Simulation summary

At the r2SCAN+U level, LaY3Cr4O12 in Pm shows a single-crystal elastic constant C11 of 324 GPa, a single-crystal elastic constant C12 of 124 GPa, a single-crystal elastic constant C13 of 162 GPa, a single-crystal elastic constant C22 of 351 GPa, a single-crystal elastic constant C23 of 123 GPa and a single-crystal elastic constant C33 of 312 GPa. According to r2SCAN, CsUPuO₆ in Imma has a V/N of 19.3 A^3/atom.